Simulation summary

We ran HSE06 on r²SCAN geometries on the recoil ejection of Cl from the surface of Si(100)-(2×1) surface with one OH and one H per dimer (all OH on one side of the dimer row) after substitution of Cl for OH at 0.8 sites/nm² (T = 0 K, cell area A = 1.18 nm², outward recoil ⊥ surface, Cl bound to 1 surface Si, height −0.14 Å relative to the topmost atom) (remark: the same calculation in r2SCAN missed its lab check on differences between elements' cohesive energies) and found that its frozen-atom removal energy (to take neutral Cl far away with every atom frozen) is 4.18 eV.
When the recoil ejection of GeCl from the surface of (100) face of Si0.5Ge0.5 with a dimer reconstruction of 2×1 periodicity and one chemisorbed chlorine per dimer atom (kick along the outward normal to the group GeCl as a whole, which has 1 Ge-Ge and 2 Ge-Si bonds to the surface and whose Ge lies 2.07 Å below the highest atom, 1.22 nm² cell at 0 K) is calculated with RPBE on r²SCAN geometries (remark: not checked against measurements), the frozen-atom removal energy (to take neutral GeCl far away with every atom frozen) is 4.27 eV.